Calculated properties

compound  symmetry  system  experiment  theory  remark  net spin moment [μB per atom]
Mn5B3O9F  Cm  -  -  r2SCAN  -  0.28
CsVBr3  P63/mmc, No. 194  (10-10) biaxial strain, ε = +4.5%  -  r2SCAN  not the ground state  0.60
B20 manganese silicide  -  (111) biaxial strain, ε = +2%  unstrained MnSi (P213): saturation moment per atom 0.2 μB (below Curie temperature)  PBE  -  0.50
BiCrVO6  P42nm  -  -  PBE+U  -  0.00
V6GaSi  Pm-3, No. 200  -  -  vdW-DF-cx  -  0.16
CrAlBr6  -  sheet  -  LDA  -  0.38
MnFePtNi  P4mm, No. 99  (110) biaxial strain, ε = -1.6%  -  revTPSS  -  1.88
LiSrVF6  P-31c, No. 163  -  -  PBE+U  -  0.22
TaVSe5  I4mm, No. 107  at the lattice parameters of TaNbSe5  -  LDA  -  0.00
CrTiN2  P63/mmc  on the lattice of CrMoN2  -  PBEsol  -  0.11
MgCr2Se4  Fd-3m  -  -  PW91  -  0.86
stannite copper manganese tin selenide  I-42m, No. 121  [001]–[100] shear strain: +1.8%  -  PBEsol  -  0.59
manganese monosulfide (MnS)  Cmc21, No. 36  uniaxially strained by +0.5% along [001]  -  vdW-DF-cx  -  0.00
HFeO2  P-1, No. 2  pressure: 6 GPa  -  LDA (VWN)  -  0.00
MnSnO4  Cmmm, No. 65  -  -  revPBE  -  0.50
Bi2FeAlO6  R3  -  -  LDA+U  not the ground state  0.50
MnCrS2Br2  -  isolated sheet, at the lattice parameters of CoCrS2Br2  -  AM05  -  1.04
RuPdGe  P4/nmm, No. 129  -  -  PBE  doubtful  0.05
Y2TiAlO6  P4/mmm, No. 123  -  -  r2SCAN  -  0.08
D022 Mn3Ga  -  uniaxially strained by +3% along [100]  unstrained Mn3Ga (D022, I4/mmm): saturation moment per atom 0.26 μB  LDA  -  0.36
VNiSi  F-43m  on the lattice of TaNiSi  -  r2SCAN  -  0.33
cobalt monoaluminide (CoAl)  R-3m, No. 166  collinear AFM, moments changing sign from one (0001) plane to the next  -  PBE  -  0.00
Sr3CoNb2O9  C2  -  -  r2SCAN  -  0.20
Sr3TiRuO7  I4mm  -1.5% biaxial strain in the (110) plane  -  PBEsol  doubtful  0.03
Co3Al  P-6m2, No. 187  -  -  PBE  -  0.98
LaVS4  P2/m, No. 10  -  -  r²SCAN+D3(BJ)-ATM  -  0.33
MoVSe4  P-6m2, No. 187  -  -  LDA  -  0.13
RuTaO4  Cmmm, No. 65  -  -  PBE  -  0.16
RbCoPBr  Cc, No. 9  -  -  PBE  -  0.49
Rb2Na3VO4  Ibam, No. 72  -  -  r2SCAN  -  0.20
MnPtNi2  Pmmm  -  -  WC  -  1.25
MoReSe4  R3m  -  -  rev-vdW-DF2  -  0.07